Computed values

zincblende GaAs (space group #216), O–Si defect pair (O_As–Si_Ga), charge +1, spin 1/2, about C1 symmetry | r2SCAN on HSE06 geometries (remark: this charge is never the stable one) | integrated spin density summed over all As sites: 0.29 electrons | integrated spin density summed over all Ga sites: 0.62 electrons | integrated spin density summed over all O sites: 0.07 electrons | integrated spin density summed over all Si sites: 0.01 electrons